Calculations on rhombohedral AsSeBr (#160) with rev-vdW-DF2 yield a lowest q = 0 optical phonon frequency ν_opt (minus sign if imaginary) of 88.54 cm^-1.

With SevenNet-0 (machine-learned potential), we obtain for trigonal Ta₂Nb₄C₃ (#156) a lowest q = 0 optical phonon frequency ν_opt (minus sign if imaginary) of 41.65 cm^-1.

Calculations on theta-Al₂O₃ (#12) with DFT (r2SCAN) yield a lowest q = 0 optical phonon frequency ν_opt (minus sign if imaginary) of 201.2 cm^-1, an average lattice thermal conductivity at 300 K of 39.52 W/m·K and an average κL at 300 K (isotopically pure) of 39.59 W/m·K. In the lab, Al2O3 (sapphire (α), R-3c) shows a thermal conductivity of 30 W/(m K) (300 K).

With DFT (r2SCAN), we obtain for wurtzite BeO (P63mc) (+4.5% shear strain between [1-100] and [11-20]) a lowest q = 0 optical phonon frequency ν_opt (minus sign if imaginary) of 334.0 cm^-1, an average high-frequency dielectric constant of 2.951 and a mean long-wavelength refractive index of 1.718. Experimentally, unstrained BeO (P63mc) has an electronic permittivity of 2.9 (from n squared) and a refractive index of 1.724 (at 589 nm).

With DFT (PBEsol), we obtain for tetragonal CrNi₂Ag (#123) a lowest q = 0 optical phonon frequency ν_opt (minus sign if imaginary) of 105.1 cm^-1.

With PET-OMAD-S (machine-learned potential), we obtain for Sc4TiVNi6 (C2/m) (at 10 GPa) a lowest q = 0 optical phonon frequency ν_opt (minus sign if imaginary) of 63.80 cm^-1.

With DFT (r2SCAN), we obtain for trigonal Na₂ThAs₂ (#164) a lowest q = 0 optical phonon frequency ν_opt (minus sign if imaginary) of 103.7 cm^-1, an average high-frequency dielectric constant of 8.684 and a mean long-wavelength refractive index of 2.947.

Calculations on cubic V₃W₅ (#229) (+1.5% biaxial strain in the (110) plane) with DFT (PBEsol) yield a lowest q = 0 optical phonon frequency ν_opt (minus sign if imaginary) of 144.7 cm^-1.

With DFT (r2SCAN), we obtain for rhombohedral Pb₂ScNbO₆ (#148) a lowest q = 0 optical phonon frequency ν_opt (minus sign if imaginary) of -78.15 cm^-1.

With DFT (PBEsol), we obtain for Mn4GaAl (Cmmm) (-3.6% biaxial strain in the (001) plane, other dimensions held) a lowest q = 0 optical phonon frequency ν_opt (minus sign if imaginary) of 219.0 cm^-1.

Calculations on monoclinic ordered Al₂Se₁.₅S₁.₅ (#8) (+1% uniaxial strain along [001], other dimensions held) with rVV10 yield a lowest q = 0 optical phonon frequency ν_opt (minus sign if imaginary) of 50.56 cm^-1.

Calculations on rhombohedral MnFe₂Ni (#166) with DFT (r2SCAN) yield a lowest q = 0 optical phonon frequency ν_opt (minus sign if imaginary) of 98.42 cm^-1.

Calculations on B3AlAsSb3 (R3m) (on the lattice of B3AlPSb3) with DFT (r2SCAN) yield a lowest q = 0 optical phonon frequency ν_opt (minus sign if imaginary) of 47.92 cm^-1.

With DFT (PBEsol), we obtain for Cu3Sn (P63/mmc) (-1% biaxial strain in the (0001) plane) a lowest q = 0 optical phonon frequency ν_opt (minus sign if imaginary) of 88.95 cm^-1.

Calculations on orthorhombic NbAuAg (#67) with SevenNet-0 (machine-learned potential) (remark: doubtful: it relaxed to a cell whose proportions differ from the given one's by over 8%) yield a lowest q = 0 optical phonon frequency ν_opt (minus sign if imaginary) of 37.70 cm^-1.

With DFT (r2SCAN), we obtain for cubic TiPtSi (#216) (at 6 GPa) a lowest q = 0 optical phonon frequency ν_opt (minus sign if imaginary) of 272.4 cm^-1, an average lattice thermal conductivity at 300 K of 36.78 W/m·K and an average κL at 300 K (isotopically pure) of 38.63 W/m·K.